La5Cu4GaAl15 (I4mm) by DFT-r2SCAN → principal EFG component V_zz at the Ga site 0.67 ×10²¹ V/m², (V_xx − V_yy)/V_zz at the Ga site 0.00, magnitude of the Ga quadrupole coupling constant 2.77 MHz, frequency of the uppermost Ga NQR line 1.38 MHz
La8RuRh5 (I-4) by DFT-r2SCAN → principal EFG component V_zz at the Ru site -10.6 ×10²¹ V/m², (V_xx − V_yy)/V_zz at the Ru site 0.00, magnitude of the Ru quadrupole coupling constant 118 MHz, frequency of the uppermost Ru NQR line 35.5 MHz
RbPbClF2 (Cmcm) by DFT-r2SCAN → principal EFG component V_zz at the Cl site 0.049 ×10²¹ V/m², (V_xx − V_yy)/V_zz at the Cl site 0.69, magnitude of the Cl quadrupole coupling constant 0.097 MHz, frequency of the uppermost Cl NQR line 0.052 MHz, principal EFG component V_zz at the F site 5.41 ×10²¹ V/m², (V_xx − V_yy)/V_zz at the F site 0.62
NbIr5 (Cmmm) by DFT-r2SCAN → principal EFG component V_zz at the Nb site 2.97 ×10²¹ V/m², (V_xx − V_yy)/V_zz at the Nb site 0.21, magnitude of the Nb quadrupole coupling constant 23.0 MHz, frequency of the uppermost Nb NQR line 3.82 MHz
InSbSe3 (Cmc21) by r2SCAN+rVV10 → principal EFG component V_zz at the In site 6.27 ×10²¹ V/m², (V_xx − V_yy)/V_zz at the In site 0.25, magnitude of the In quadrupole coupling constant 117 MHz, frequency of the uppermost In NQR line 19.4 MHz, principal EFG component V_zz at the Sb site -4.99 ×10²¹ V/m², (V_xx − V_yy)/V_zz at the Sb site 0.32
Mg7Zn2In2 (C2/m) by DFT-r2SCAN → principal EFG component V_zz at the Zn site 2.35 ×10²¹ V/m², (V_xx − V_yy)/V_zz at the Zn site 0.88, magnitude of the Zn quadrupole coupling constant 6.93 MHz, frequency of the uppermost Zn NQR line 1.87 MHz, principal EFG component V_zz at the In site 6.59 ×10²¹ V/m², (V_xx − V_yy)/V_zz at the In site 0.26
KSrMnO4 (P212121) by r2SCAN+U → principal EFG component V_zz at the K site 1.14 ×10²¹ V/m², (V_xx − V_yy)/V_zz at the K site 0.70, magnitude of the K quadrupole coupling constant 1.66 MHz, frequency of the uppermost K NQR line 0.897 MHz, principal EFG component V_zz at the Sr site 4.57 ×10²¹ V/m², (V_xx − V_yy)/V_zz at the Sr site 0.80
C32H16CuF12N8Sb2 (P-1) by r2SCAN+rVV10 → principal EFG component V_zz at the Cu site -4.93 ×10²¹ V/m², (V_xx − V_yy)/V_zz at the Cu site 0.01, magnitude of the Cu quadrupole coupling constant 26.2 MHz, frequency of the uppermost Cu NQR line 13.1 MHz, principal EFG component V_zz at the Sb site -0.99 ×10²¹ V/m², (V_xx − V_yy)/V_zz at the Sb site 0.88
Rb2HfMoN4 (I-4) by DFT-r2SCAN → principal EFG component V_zz at the Hf site 7.56 ×10²¹ V/m², (V_xx − V_yy)/V_zz at the Hf site 0.00, magnitude of the Hf quadrupole coupling constant 616 MHz, frequency of the uppermost Hf NQR line 132 MHz, principal EFG component V_zz at the Mo site 1.87 ×10²¹ V/m², (V_xx − V_yy)/V_zz at the Mo site 0.00
AcGaHfO5 (C2/c) by DFT-r2SCAN → principal EFG component V_zz at the Ga site 3.02 ×10²¹ V/m², (V_xx − V_yy)/V_zz at the Ga site 0.22, magnitude of the Ga quadrupole coupling constant 12.5 MHz, frequency of the uppermost Ga NQR line 6.30 MHz, principal EFG component V_zz at the Ac site 60.2 ×10²¹ V/m², (V_xx − V_yy)/V_zz at the Ac site 0.23
CuP4 (P21/c) by DFT-r2SCAN → principal EFG component V_zz at the Cu site -1.40 ×10²¹ V/m², (V_xx − V_yy)/V_zz at the Cu site 0.41, magnitude of the Cu quadrupole coupling constant 7.46 MHz, frequency of the uppermost Cu NQR line 3.83 MHz
Yb2YTaO7 (Cmcm) by DFT-r2SCAN → principal EFG component V_zz at the Y site 10.5 ×10²¹ V/m², (V_xx − V_yy)/V_zz at the Y site 0.86, principal EFG component V_zz at the Ta site 32.7 ×10²¹ V/m², (V_xx − V_yy)/V_zz at the Ta site 0.32, magnitude of the Ta quadrupole coupling constant 2506 MHz, frequency of the uppermost Ta NQR line 531 MHz
LaVSn3 (P63/mmc) by DFT-r2SCAN → principal EFG component V_zz at the La site -2.43 ×10²¹ V/m², (V_xx − V_yy)/V_zz at the La site 0.00, magnitude of the La quadrupole coupling constant 12.1 MHz, frequency of the uppermost La NQR line 2.59 MHz, principal EFG component V_zz at the V site -1.45 ×10²¹ V/m², (V_xx − V_yy)/V_zz at the V site 0.00
Ga11O15N (P1) by DFT-r2SCAN → principal EFG component V_zz at the N site 2.69 ×10²¹ V/m², (V_xx − V_yy)/V_zz at the N site 0.28, magnitude of the N quadrupole coupling constant 1.33 MHz, frequency of the uppermost N NQR line 1.09 MHz
NaTl3Pa2Te6 (C2/m) by r2SCAN+rVV10 → principal EFG component V_zz at the Na site 0.49 ×10²¹ V/m², (V_xx − V_yy)/V_zz at the Na site 0.15, magnitude of the Na quadrupole coupling constant 1.24 MHz, frequency of the uppermost Na NQR line 0.620 MHz
Zr9Ni2P4 (P4/mbm) by DFT-r2SCAN → principal EFG component V_zz at the Ni site 0.67 ×10²¹ V/m², (V_xx − V_yy)/V_zz at the Ni site 0.10, magnitude of the Ni quadrupole coupling constant 2.62 MHz, frequency of the uppermost Ni NQR line 1.31 MHz, principal EFG component V_zz at the P site 0.73 ×10²¹ V/m², (V_xx − V_yy)/V_zz at the P site 0.59
LaRhIn3 (Pnma) by DFT-r2SCAN → principal EFG component V_zz at the La site 9.82 ×10²¹ V/m², (V_xx − V_yy)/V_zz at the La site 0.78, magnitude of the La quadrupole coupling constant 48.9 MHz, frequency of the uppermost La NQR line 9.80 MHz, principal EFG component V_zz at the Rh site 1.65 ×10²¹ V/m², (V_xx − V_yy)/V_zz at the Rh site 0.23
Ra4Fe2S4I5 (I4/m) by r2SCAN+rVV10 → principal EFG component V_zz at the Ra site -8.22 ×10²¹ V/m², (V_xx − V_yy)/V_zz at the Ra site 0.57, principal EFG component V_zz at the Fe site 7.86 ×10²¹ V/m², (V_xx − V_yy)/V_zz at the Fe site 0.42, principal EFG component V_zz at the S site -4.71 ×10²¹ V/m², (V_xx − V_yy)/V_zz at the S site 0.07
ZrTaSb (I4/mmm) by DFT-r2SCAN → principal EFG component V_zz at the Zr site -7.88 ×10²¹ V/m², (V_xx − V_yy)/V_zz at the Zr site 0.00, magnitude of the Zr quadrupole coupling constant 33.5 MHz, frequency of the uppermost Zr NQR line 10.1 MHz, principal EFG component V_zz at the Ta site -25.5 ×10²¹ V/m², (V_xx − V_yy)/V_zz at the Ta site 0.21
Rb2Pb2USe6 (C2/m) by r2SCAN+rVV10 → principal EFG component V_zz at the Rb site -3.44 ×10²¹ V/m², (V_xx − V_yy)/V_zz at the Rb site 0.59, magnitude of the Rb quadrupole coupling constant 11.1 MHz, frequency of the uppermost Rb NQR line 5.87 MHz, principal EFG component V_zz at the Pb site -4.51 ×10²¹ V/m², (V_xx − V_yy)/V_zz at the Pb site 0.83
Ca4ScSn3 (I4/mcm) by DFT-r2SCAN → principal EFG component V_zz at the Ca site -1.01 ×10²¹ V/m², (V_xx − V_yy)/V_zz at the Ca site 0.76, magnitude of the Ca quadrupole coupling constant 0.992 MHz, frequency of the uppermost Ca NQR line 0.199 MHz, principal EFG component V_zz at the Sc site -0.68 ×10²¹ V/m², (V_xx − V_yy)/V_zz at the Sc site 0.00
Pt5GaBi (P4/mmm) by DFT-r2SCAN → principal EFG component V_zz at the Ga site -1.52 ×10²¹ V/m², (V_xx − V_yy)/V_zz at the Ga site 0.00, magnitude of the Ga quadrupole coupling constant 6.27 MHz, frequency of the uppermost Ga NQR line 3.14 MHz, principal EFG component V_zz at the Bi site -9.83 ×10²¹ V/m², (V_xx − V_yy)/V_zz at the Bi site 0.00
BaGdFe2O5 (Pmma) by r2SCAN+U → principal EFG component V_zz at the Ba site 6.99 ×10²¹ V/m², (V_xx − V_yy)/V_zz at the Ba site 0.21, magnitude of the Ba quadrupole coupling constant 39.9 MHz, frequency of the uppermost Ba NQR line 20.1 MHz, principal EFG component V_zz at the Gd site 3.91 ×10²¹ V/m², (V_xx − V_yy)/V_zz at the Gd site 0.46
Tl4AsI7 (C2/m) by r2SCAN+rVV10 → principal EFG component V_zz at the As site 2.79 ×10²¹ V/m², (V_xx − V_yy)/V_zz at the As site 0.63, magnitude of the As quadrupole coupling constant 21.0 MHz, frequency of the uppermost As NQR line 11.2 MHz
AlPSe (P21/m) by r2SCAN+rVV10 → principal EFG component V_zz at the Se site 1.45 ×10²¹ V/m², (V_xx − V_yy)/V_zz at the Se site 0.19
Ac2CoFeO6 (P4/mmm) by r2SCAN+U → principal EFG component V_zz at the Co site 4.06 ×10²¹ V/m², (V_xx − V_yy)/V_zz at the Co site 0.76, magnitude of the Co quadrupole coupling constant 41.3 MHz, frequency of the uppermost Co NQR line 8.29 MHz, principal EFG component V_zz at the Fe site -2.38 ×10²¹ V/m², (V_xx − V_yy)/V_zz at the Fe site 0.01
distrontium rhodate (I41/acd) by DFT-r2SCAN → principal EFG component V_zz at the Sr site 5.75 ×10²¹ V/m², (V_xx − V_yy)/V_zz at the Sr site 0.90, magnitude of the Sr quadrupole coupling constant 42.4 MHz, frequency of the uppermost Sr NQR line 6.58 MHz, principal EFG component V_zz at the Rh site 4.25 ×10²¹ V/m², (V_xx − V_yy)/V_zz at the Rh site 0.00
Li4ZnCl6 (Cc) by DFT-r2SCAN → principal EFG component V_zz at the Zn site -2.42 ×10²¹ V/m², (V_xx − V_yy)/V_zz at the Zn site 0.88, magnitude of the Zn quadrupole coupling constant 7.13 MHz, frequency of the uppermost Zn NQR line 1.92 MHz
K2TlPuBr6 (P21/c) by r2SCAN+U → principal EFG component V_zz at the K site 0.96 ×10²¹ V/m², (V_xx − V_yy)/V_zz at the K site 0.77, magnitude of the K quadrupole coupling constant 1.40 MHz, frequency of the uppermost K NQR line 0.769 MHz, principal EFG component V_zz at the Tl site -3.61 ×10²¹ V/m², (V_xx − V_yy)/V_zz at the Tl site 0.36
Lu2BiO2 (I4/mmm) by DFT-r2SCAN → principal EFG component V_zz at the Lu site 15.3 ×10²¹ V/m², (V_xx − V_yy)/V_zz at the Lu site 0.00, magnitude of the Lu quadrupole coupling constant 1294 MHz, frequency of the uppermost Lu NQR line 277 MHz, principal EFG component V_zz at the Bi site -82.0 ×10²¹ V/m², (V_xx − V_yy)/V_zz at the Bi site 0.00
Mg3IrZn2 (P2/m) by DFT-r2SCAN → principal EFG component V_zz at the Zn site 1.30 ×10²¹ V/m², (V_xx − V_yy)/V_zz at the Zn site 0.43, magnitude of the Zn quadrupole coupling constant 3.83 MHz, frequency of the uppermost Zn NQR line 1.11 MHz
La2AlSn2 (C2/m) by DFT-r2SCAN → principal EFG component V_zz at the Al site -0.90 ×10²¹ V/m², (V_xx − V_yy)/V_zz at the Al site 0.37, magnitude of the Al quadrupole coupling constant 3.18 MHz, frequency of the uppermost Al NQR line 0.930 MHz